First-principles data

| Compound | Space group | System | Theory | Remark | Result |
|---|---|---|---|---|---|
| isolated neutral Cd–Sb atom pair | - | pair energy minus the sum of the isolated-atom energies, lowest state found | scalar-relativistic MP2 | not checked against measurements | interaction energy (0.9 Å apart) 441.9 eV; interaction energy (1 Å apart) 284.6 eV; interaction energy (1.1 Å apart) 182.6 eV; interaction energy (1.2 Å apart) 117.2 eV; interaction energy (1.3 Å apart) 75.46 eV; interaction energy (1.4 Å apart) 48.92 eV |
| theta-aluminium oxide | C2/m, monoclinic | arsenic diffusing interstitially, path: the lowest for long-range travel along one line, charge -1 | r²SCAN | a rival form or path lies close; not checked against measurements | lowest principal value of the saddle's elastic dipole less the ground state's orientation average (positive if it expands the crystal) -16.3 eV; middle principal value of the saddle's elastic dipole less the ground state's orientation average (positive if it expands the crystal) -7.6 eV; highest principal value of the saddle's elastic dipole less the ground state's orientation average (positive if it expands the crystal) 8.2 eV |
| near-interface N-Al3 dangling bond for Al$_{2}$O$_{3}$ on Al$_{0.25}$Ga$_{0.75}$N(0001) | - | 1.1 Å into the Al0.25Ga0.75N from interface 2, the N face, (000-1), of Al0.25Ga0.75N against Al2O3, total charge +1, reaction: among the atoms of N-H + H on an anion, a step that breaks N-H, Al-O and O-H and forms N-H and O-H | r2SCAN + harmonic transition-state theory | one path at one site in one model; a more direct path may be much lower; only H's modes are counted, with one too many at the saddle; no tunnelling; not checked against measurements | kinetic isotope effect on the forward rate, hydrogen over deuterium (at 125 °C) 2.7; kinetic isotope effect on the forward rate, hydrogen over deuterium (at 400 °C) 1.7; kinetic isotope effect on the reverse rate, hydrogen over deuterium (at 125 °C) 2.7; kinetic isotope effect on the reverse rate, hydrogen over deuterium (at 400 °C) 1.7 |
| gaseous YF | - | name: yttrium monofluoride | B2GP-PLYP-D3(BJ)//ωB97X-D3(BJ) | this method's mean absolute error is over its lab check's limit | adiabatic ionization energy 6.58 eV |
| CH(O)CH$_{2}$CHCHCHCH$_{2}$CH$_{2}$CH ring adsorbed on Cu(111) | - | - | rev-vdW-DF2 | - | net Bader charge on the adsorbate -0.98 e; work function change on adsorption (one adsorbate per 0.9 nm²) -0.93 eV; highest harmonic wavenumber of the adsorbate 3006 cm-1 |
| 4H-silicon carbide | - | B$_{\mathrm{Si}}$, 4H phase, 1×10²⁰ cm⁻³ defects on Si h sites, charge state -1, without free-carrier scattering, orientationally averaged | PBEsol (partly with r2SCAN force constants) + T-matrix and Boltzmann transport | the same calculation in r2SCAN missed its lab check on dopants that give free carriers; the defect's scattering is probably a little low | lattice thermal conductivity at 200 K 711 W/(m K); lattice thermal conductivity at 400 K 235 W/(m K); lattice thermal conductivity at 600 K 141 W/(m K) |
| intermediate in the aqueous cleavage of the Si-N bond of Si(OSi(OH)3)(OH)2-NHSiH3 (a cluster model of nitride with silica on it) by H3PO4 | - | 3 further explicit waters, etchant at 1 mol/L, associative path; at this point: adduct | ωB97M-V/SMD//B3LYP-D4 | - | Si-N Wiberg bond order (bond to the leaving group) 0.40; intrinsic atomic orbital charge on the central Si 1.86 e; intrinsic atomic orbital charge on the leaving N -0.94 e |
| CH$_{3}$OH* decomposition to CH$_{3}$* + OH* on an Si-terminated MnP-type RhSi(011) slab with axes labelled so that b < a < c | - | - | rev-vdW-DF2 | a structure isn't fully relaxed | C-O distance in the transition state (breaking bond) 2.17 Å; magnitude of the transition state's imaginary frequency (rigid slab) 367 cm-1; net Bader charge on the adsorbate in the transition state -0.52 e; zero-point correction to the forward barrier -0.14 eV |
| t-phase Hf$_{0.5}$Zr$_{0.5}$O$_{2}$ (P42/nmc) with 6.25% Sc (cation-site basis) and 1.56% compensating O vacancies (O-site basis) | - | epitaxial constraint: polar phase (111), biaxial strain -1%, orientation of lowest energy for this phase, 1 SQS, Hf$_{15}$Zr$_{15}$Sc$_{2}$O$_{63}$ | r2SCAN+rVV10 | - | effective coordination number of Sc 6.1; mean bond length of Sc 2.134 Å; effective coordination number of Hf 6.6; mean bond length of Hf 2.131 Å; effective coordination number of Zr 6.7; mean bond length of Zr 2.153 Å |
| amorphous In-Zn oxide (In:Zn = 1:1) | - | O atom (bonded to 3 In; 2.89 Å from the defect) at interstitial H (charge -1; as a hydroxyl; nearest metals Zn at 2.0 Å, In at 2.4 Å, In at 2.7 Å, In at 2.7 Å and In at 3.0 Å) | r²SCAN | such values missed their lab check; a learned potential made the glass; metals trap two of the electrons, and in HSE06 such forms are almost never as stable as charge +1 | quadrupole coupling C_Q of ¹⁷O 5.22 MHz; field-gradient asymmetry η 0.36 |
| bulk ZnCl2 | Pna21 | etch reaction ZnCl2(s) + 2 N2H4(g) → ZnCl2(N2H4)2(g) | RPBE//r2SCAN+rVV10 | only r2SCAN+rVV10 has a lab check's verdict | overall reaction energy per atom removed -0.79 eV |
| β-gallia | - | Ni$_{\mathrm{Ga}}$, octahedral Ga site, charge -1, 2 unpaired electrons, no free-carrier scattering, 1e20 defects/cm³, 300 K, relaxation-time approximation | HSE06 (partly with r2SCAN force constants) + T-matrix and Boltzmann transport | the same calculation in r2SCAN missed its lab check on dopants that give free carriers; the defect's scattering is probably a little low; leaves out scattering by the defect's spin or reorientation | phonon frequency (below which 50% of the heat is carried) 2.2 THz; phonon mean free path (below which 50% of the heat is carried) 76 nm |